| Crystal | Symmetry | Case | Theory | Remark | Result |
|---|---|---|---|---|---|
| In on Hf's site near the interface of amorphous HfO2 on amorphous In3GaZn2O8 | - | 1.2 Å into the amorphous HfO2 from interface 1, at a site bonded to 6 O | HSE06 | one site in one model; this method missed its lab check | isotropic O-17 hyperfine coupling constant of the atom with the largest spin density, charge state 0 -48.7 MHz |
| second transition structure in the reaction where H3PO4 cleaves the Si–N bond of SiF3–N(SiH3)2 (a molecular model of silicon nitride) in water | - | 2 further explicit waters, etchant at 1 mol/L, associative path; at this point: H transfer | B3LYP-D4/C-PCM | - | internuclear distance of the scissile Si–N bond to the leaving group 1.729 Å; magnitude of the imaginary frequency ν‡ 492 cm-1 |
| single-layer GaSe-structured InTe atop a polar single layer of α-In2Se3-structured Ga2Se3 | - | √3×√3 on 2×2 cells, rotated by 30°, the polar layer strained to fit, as the polar layer's dipole switches from away from GaSe-type InTe to toward it | rev-vdW-DF2 with spin-orbit coupling | not checked against measurements | change in the mean electrostatic potential at GaSe-type InTe's atoms relative to the polar layer's 0.964 V |
| amorphous In-Ga-Zn oxide (In:Ga:Zn = 10:1:1) | - | O atom (bonded to 3 In and 1 Ga; 3.25 Å from the defect) at an O vacancy (charge +2; the missing O was bonded to 2 In and 1 Ga; nearest metals Ga at 1.3 Å, In at 2.4 Å, In at 2.5 Å, Zn at 2.9 Å and In at 3.3 Å) | r2SCAN | not checked against measurements; a learned potential made the glass; includes a lasting rearrangement of the glass; without the cell's charged background, about 0.2 eV higher per unit of positive charge; with the core hole its sign may differ | initial-state ΔBE(O 1s) vs. the O mean in the defect-free film -0.29 eV; initial-state O 1s core-level binding energy shift relative to the same atom in the defect-free structure -0.47 eV |
| polar Pca2₁ phase of HfO2 with 3.12 cat.% Y and 3.12 cat.% P | - | zero stress, one Hf30YPO64 special quasirandom structure (SQS) | PBEsol | not checked against measurements | cell length a 5.242 Å; unit-cell dimension along the b axis 5.026 Å; c lattice parameter 5.063 Å |
| As-for-Si substitution at an undercoordinated Si site (three Si–N back bonds, one dangling bond) near the interface in SiO2-capped Si3N4 | - | distance from interface 1 into the amorphous Si3N4: 6.8 Å | TASK | one site in one model; a metastable level in HSE06; the glass itself may hold the carrier; the same calculation in HSE06 missed its lab check | thermodynamic charge-state transition energy (+2/+1) measured from the valence band top of amorphous Si3N4 0.21 eV |
| cubic carbon | Fd-3m | Cr_C, q = -1, 1 unpaired spin, defect density 1e20 cm⁻³, RTA at 300 K without phonon-carrier scattering | HSE06 (partly with r2SCAN force constants) + T-matrix and Boltzmann transport | the same calculation in r2SCAN missed its lab check on dopants that give free carriers; leaves out scattering by the defect's spin or reorientation; rough, as its electronic state depends on the k-points | phonon frequency at 50% cumulative lattice thermal conductivity 5.3 THz; Λ_ph at 50% cumulative κ_ph 1200 nm |
| dissociation of adsorbed TaF into adsorbed Ta and F on the Si-terminated TaSi2(10-12) surface precovered with 3.9 Cl per nm² | - | in-plane cell area 1.53 nm² | harmonic transition-state theory on rev-vdW-DF2 | this method missed its lab check on clean surfaces' barriers; an adsorbed state may be short-lived | log10 of the reverse rate coefficient in s⁻¹ per surface site at 300 °C, for unit coverages of the reacting species 11.3 |
| wurtzite aluminum nitride | P6_3mc | O_i, net spin moment: 0 μB for charge 0, 1 μB for charge -1 | r2SCAN | one charge is never the lowest (negative U); this method missed its lab check | E(0/-) - E_VBM 3.16 eV; E_CBM - E(0/-) 1.75 eV |
| HCHO* → HCO* + H* on Ru(0001) precovered with 5.9 CH3/nm² | - | in-plane cell area 1.02 nm² | harmonic transition-state theory on r2SCAN+rVV10//rev-vdW-DF2 | the same calculation in rev-vdW-DF2 missed its lab check on clean surfaces' barriers; any barrier to entering the layer is left out | log10 of the reactive sticking coefficient at 300 °C, neglecting site blocking by the layer 0.0 |
| Ge dangling bond back-bonded to three Si atoms near the SiO2/relaxed Si0.75Ge0.25(001) interface | - | 0.5 Å into the Si0.75Ge0.25 from interface 2, total charge 0, reaction: Ge• + H2O → Ge-OH + H | r2SCAN | one path at one site in one model; the released atom ends up bonded, not free; not checked against measurements | E_TS − E_FS 0.68 eV |
| Tb-doped monoclinic HfO2 (P21/c) with Tb on 6.25% of cation sites and charge-compensating vacancies on 1.56% of O sites | - | zero stress, one Hf30Tb2O63 special quasirandom structure (SQS) | r2SCAN | not checked against measurements; 4f levels left out | calculated E_g (counting any defect levels) 4.35 eV |